At the DD-PBE0 level, H at an interstitial site in amorphous In-Ga-Mg oxide (In:Ga:Mg = 1:1:1 at. ratio) (independent structural model 4 with 154 atoms) (remark: a learned potential made the glass; the activation energy is too high, to judge by measurements on In-Ga-Zn oxides) shows a long-range diffusion barrier relative to the most stable site, q = +1 of 1.44 eV.
At the DD-PBE0 level, interstitial H in amorphous In-Ga-Sn-Zn oxide (In:Ga:Sn:Zn = 2:1:1:2) (145-atom sample no. 2) (remark: a learned potential made the glass; the activation energy is too high, to judge by measurements on In-Ga-Zn oxides) shows a long-range diffusion barrier relative to the most stable site, q = +1 of 1.34 eV.
According to DD-PBE0, H at an interstitial site in amorphous In-Sn-Zn oxide (In:Sn:Zn = 3:1:2 at. ratio) (independent structural model 5 with 145 atoms) (remark: a learned potential made the glass; the activation energy is too high, to judge by measurements on In-Ga-Zn oxides) has a long-range diffusion barrier relative to the most stable site, q = +1 of 1.27 eV.
According to DD-PBE0, H at an interstitial site in amorphous In-Si-Zn oxide (In:Si:Zn = 3:1:2 at. ratio) (independent structural model 6 with 145 atoms) (remark: a learned potential made the glass; the activation energy is too high, to judge by measurements on In-Ga-Zn oxides) has a long-range diffusion barrier relative to the most stable site, q = +1 of 1.19 eV.